Calculated properties

When a complex of a La-on-Hf substitution and a La-on-Hf substitution (LaHf–LaHf) in polar orthorhombic hafnium oxide in Pca2_1 is calculated with r²SCAN (remark: the host may rearrange around La_Hf–La_Hf(+1); the host may rearrange around La_Hf(+1)), the binding energy (positive if they attract) (La_Hf(0) + La_Hf(+1) → La_Hf–La_Hf(+1)) is 0.07 eV.